[HSE06 on r2SCAN+rVV10 geometries] a free-standing (111) film of 4 cation layers cut from polar orthorhombic (Pca21) HfO2, polar axis c, bare (remark: not checked against measurements; the k-mesh can miss a band edge): electron affinity of the P+ face measured from the bulk EC = 1.04 eV, bulk-referenced electron affinity (negative polarization face) = 2.91 eV
[one-shot HSE06 on r2SCAN+rVV10 orbitals and geometries] polar o-phase (Pca21) ZrO2 (101) film with 12 layers of metal ions and vacuum on both sides, polar axis c, with 1 × (F⁻ added on the positive face and O replaced by F on the negative face) per 37 Å² cell (remark: not checked against measurements; the k-mesh can miss a band edge): electron affinity of the P+ face measured from the bulk EC = 1.98 eV, bulk-referenced electron affinity (negative polarization face) = 2.52 eV